Simulation summary

YAlGeO5 in #55, bismuth on the germanium site, site fraction 1/4 / BLYP (remark: doubtful) / total spin magnetic moment of the cell 0.499 Bohr magnetons / largest local magnetic moment (spin contribution) 0.105 Bohr magnetons